Computed values

Compound & Case & Method & Surface formation energy [J m⁻²] & experiment \\
\hline
(001) MgO surface & 4.2 Å thin film & DFT (PBEsol) & 1.02 & surface energy = 1.15 J/m² (single crystal, (001) face, 298 K, in air, cleavage) \\